Calculated properties

Compound; Symmetry; System; Method; Remark; Hole mass (harmonic mean over directions) [m_e]
LaLuO₃ (lanthanum lutetium oxide); #12; +2% [100] uniaxial strain; r²SCAN; doubtful; 2.108
Y₄PO₄Cl; #12; -; PBE; doubtful; 0.407